RPBE on r2SCAN geometries run on Ru (P6_3/mmc), C interstitial at the (0001) I1 stacking fault (remark: not checked against measurements) finished: defect–fault interaction energy at the energetically preferred fault site, negative if attractive = -0.813 eV
r2SCAN (VASP) run on C1 Si1 (P6_3mc), substitutional Sb on the Si site at the (4,4) quadruple Shockley stacking fault on the (0001) plane, 4H polytype, Zhdanov notation read towards the Si face, charge state +1 (remark: not checked against measurements; uncertain by about 0.01 eV from the potential step across the fault) finished: segregation energy (on the site nearest the fault plane, negative if bound, from the bulk's hexagonal site, from the side of the polar fault on which the guest's energy is lower) = 0.129 eV, segregation energy (on the lowest site near the fault, negative if bound, from the bulk's hexagonal site, from the side of the polar fault on which the guest's energy is lower) = 0.122 eV